Computed values

crystal & case & functional & remark & offset of the highest occupied level from that of the polar Pca2_1 film, aligned at the anions [eV] & ΔE$_{C}$ relative to the polar Pca21 film (aligned at the anions) [eV] \\
\hline
polar orthorhombic (Pca21) ZrO2 with La on 6.25% of the cation sites and compensating vacancies on 1.56% of the O sites & clamped to the polar phase's (001) plane at +1% biaxial strain, in its own lowest orientation, one quasi-random Zr30La2O63 cell & HSE06 on r²SCAN+rVV10 geometries & not checked against measurements & -0.01 & 0.04 \\
tetragonal (P42/nmc) HfO2 with Gd on 6.25% of the cation sites and compensating vacancies on 1.56% of the O sites & clamped to the polar phase's (111) plane at -3% biaxial strain, in its own lowest orientation, one quasi-random Hf30Gd2O63 cell & HSE06 on r²SCAN+rVV10 geometries & not checked against measurements; the tetragonal cell is distorted, and is tetragonal only on average; 4f levels left out & -0.08 & 0.59 \\
P42/nmc tetragonal HfO$_{2}$, Y on 6.25% of cation sites, compensating O vacancies on 1.56% of O sites & film constrained in plane to the (001) net of the polar phase, biaxially strained by -1%, own lowest-energy orientation, alloy modeled by one Hf$_{30}$Y$_{2}$O$_{63}$ SQS & HSE06 on r²SCAN+rVV10 geometries & not checked against measurements & -0.08 & 1.02 \\
P21/c ZrO$_{2}$ with 12.5% of the cations replaced by Y, charge-balanced by O vacancies at 3.12% site concentration & film constrained in plane to the (001) net of the polar phase, biaxially strained by -2%, own lowest-energy orientation, alloy modeled by one Zr$_{28}$Y$_{4}$O$_{62}$ SQS & HSE06 on r²SCAN+rVV10 geometries & not checked against measurements; a more distorted form of the stress-free polar phase is lower & -0.16 & -0.04 \\
Sn-substituted ZrO$_{2}$ (monoclinic, P21/c) with a Sn cation fraction of 6.25% & film constrained in plane to the (111) net of the polar phase, biaxially strained by +2%, own lowest-energy orientation, alloy modeled by one Zr$_{30}$Sn$_{2}$O$_{64}$ SQS & HSE06 on r²SCAN+rVV10 geometries & not checked against measurements & -0.16 & -0.14 \\
monoclinic P21/c Hf$_{0.5}$Zr$_{0.5}$O$_{2}$ with uncompensated V_O on 1.56% of the O sites & film constrained in plane to the (001) net of the polar phase, biaxially strained by +2%, own lowest-energy orientation, alloy modeled by one Hf$_{16}$Zr$_{16}$O$_{63}$ SQS & HSE06 on r²SCAN+rVV10 geometries & not checked against measurements & -0.09 & 0.01 \\
P21/c-Hf$_{0.5}$Zr$_{0.5}$O$_{2}$ & film constrained in plane to the (101) net of the polar phase, biaxially strained by +2%, own lowest-energy orientation, alloy modeled by one Hf$_{16}$Zr$_{16}$O$_{64}$ SQS & HSE06 on r²SCAN+rVV10 geometries & not checked against measurements & -0.19 & -0.04 \\
Lu-doped polar orthorhombic Hf$_{0.5}$Zr$_{0.5}$O$_{2}$ (Pca2₁) with Lu on 6.25% of cation sites and charge-compensating vacancies on 1.56% of O sites & film constrained in plane to the (111) net of the polar phase, biaxially strained by +2%, own lowest-energy orientation, alloy modeled by one Hf$_{15}$Zr$_{15}$Lu$_{2}$O$_{63}$ SQS & HSE06 on r²SCAN+rVV10 geometries & not checked against measurements & 0.00 & 0.00 \\
Er-doped polar orthorhombic ZrO$_{2}$ (Pca2₁) with Er on 6.25% of cation sites and charge-compensating vacancies on 1.56% of O sites & film constrained in plane to the (111) net of the polar phase, biaxially strained by 0%, own lowest-energy orientation, alloy modeled by one Zr$_{30}$Er$_{2}$O$_{63}$ SQS & HSE06 on r²SCAN+rVV10 geometries & not checked against measurements; 4f levels left out & 0.00 & 0.00 \\
Sn-alloyed polar Pca2₁ HfO$_{2}$ with Sn on 6.25% of cation sites & film constrained in plane to the (111) net of the polar phase, biaxially strained by +2%, own lowest-energy orientation, alloy modeled by one Hf$_{30}$Sn$_{2}$O$_{64}$ SQS & HSE06 on r²SCAN+rVV10 geometries & not checked against measurements & 0.00 & 0.00 \\
La-doped polar orthorhombic HfO$_{2}$ (Pca2₁) with La on 12.5% of cation sites and charge-compensating vacancies on 3.12% of O sites & film constrained in plane to the (001) net of the polar phase, biaxially strained by +2%, own lowest-energy orientation, alloy modeled by one Hf$_{28}$La$_{4}$O$_{62}$ SQS & HSE06 on r²SCAN+rVV10 geometries & not checked against measurements; the polar phase is strongly distorted & -0.02 & 0.04 \\